According to r2SCAN, the (201) surface of Ta2MoIr (P42/mmc) has a surface energy of 3.00 J/m2.
At the r2SCAN level, the (112) Pd5InAs surface (P4/mmm) shows a surface energy of 1.27 J/m2.
At the r2SCAN level, the (110) ZrCoBC surface (P4/nmm) shows a surface energy of 2.10 J/m2.
At the r2SCAN+rVV10 level, the (211) PdP4F12 surface (I-43m) shows a surface energy of 0.12 J/m2.
According to r2SCAN, the (1-10) Sr8Ta15NbO48 surface (P1) has a surface energy of 1.24 J/m2.
According to r2SCAN, the (111) surface of YCo2GeC (Cmcm) has a surface energy of 1.98 J/m2.
At the r2SCAN level, the (10-1) Ca16TiSi7O32 surface (P1) shows a surface energy of 1.00 J/m2.
According to r2SCAN, the (011) Zr3GaC surface (Cmcm) has a surface energy of 1.85 J/m2.
At the r2SCAN+rVV10 level, the (102) KGe3AsP2 surface (Pnma) shows a surface energy of 0.56 J/m2.
According to r2SCAN, the (210) Pd2Tl surface (Pnma) has a surface energy of 0.94 J/m2.
At the r2SCAN+rVV10 level, the (112) CaZnGa2Ge surface (I-4m2) shows a surface energy of 0.69 J/m2.
According to r2SCAN, the (112) Ta2Ge surface (I4/mcm) has a surface energy of 1.98 J/m2.
According to r2SCAN, the (0001) Mn2Pd4InSn surface (R-3m) has a surface energy of 1.34 J/m2.
According to r2SCAN+rVV10, the (118) surface of Hg2Cd2ZnTe5 (I-4m2) has a surface energy of 0.37 J/m2.
At the r2SCAN level, the (010) surface of lithium antimonate (LiSbO3) (Pnna) shows a surface energy of 1.32 J/m2.
At the r2SCAN level, the (1-10) La17MnSn6O36 surface (P1) (remark: perhaps lowered by a distortion) shows a surface energy of 0.69 J/m2.
According to r2SCAN+rVV10, the (10-12) surface of titanium diberyllide (TiBe2) (P6/mmm) has a surface energy of 2.65 J/m2.
According to r2SCAN+rVV10, the (30-31) BaCu2Zn3 surface (P6/mmm) has a surface energy of 0.94 J/m2.
According to r2SCAN+rVV10, the (120) CdZn3Ge4N8 surface (P1) has a surface energy of 2.00 J/m2.
At the r2SCAN level, the (31-2) Hf4ZrC4 surface (C2/m) shows a surface energy of 1.94 J/m2.
According to r2SCAN+rVV10, the (010) Sb2OF8 surface (P2/c) has a surface energy of 0.15 J/m2.
According to r2SCAN, the (001) SrCu2As2 surface (I4/mmm) has a surface energy of 0.63 J/m2.
At the r2SCAN level, the (021) Ba2Zr3S8 surface (C2/m) shows a surface energy of 0.47 J/m2.
According to r2SCAN, the (102) surface of CuZn2GaS4 (I-42m) has a surface energy of 0.59 J/m2.
According to r2SCAN, the (10-11) SmFe4Co surface (P-6m2) has a surface energy of 2.05 J/m2.
At the r2SCAN level, the (0001) Hf5Ge3 surface (P63/mcm) (another termination) shows a surface energy of 1.90 J/m2.
According to r2SCAN, the (100) surface of Sm3Au3Sb4 (I-43d) has a surface energy of 1.06 J/m2.
According to r2SCAN, the (311) surface of Nb3Zn3N (Fd-3m) has a surface energy of 2.28 J/m2.
According to r2SCAN, the (310) surface of Cu3Al4 (Ia-3d) has a surface energy of 1.40 J/m2.
At the r2SCAN level, the (10-10) Ta2FeAl3 surface (P63/mmc) shows a surface energy of 2.20 J/m2.
According to r2SCAN+rVV10, the (211) CsCl-type ScPt surface has a surface energy of 1.66 J/m2.
At the r2SCAN+rVV10 level, the (110) CuInI4 surface (I-4) shows a surface energy of 0.36 J/m2.